Simulation summary

Task: estimate the PBEsol result for the (11-20) surface of LaRuSbO6 (space group P312) (10.5 Å film).
Answer: ionization energy 4.94 eV

Task: estimate the PBEsol result for the Mg5CaSe6 (010) surface (space group C2/m) (11.7 Å thick layer).
Answer: ionization energy 5.08 eV

Task: estimate the HSE06 result for the Cd3S2Te (100) surface (space group Imm2) (6.4 Å thick layer).
Answer: ionization energy 6.17 eV

Task: estimate the LDA result for a (100)-oriented slab of Y2Ge3N4O3 (approximately 8 Å thick, indexed in the ordered unit cell, with P on the outermost N sites).
Answer: ionization energy 5.45 eV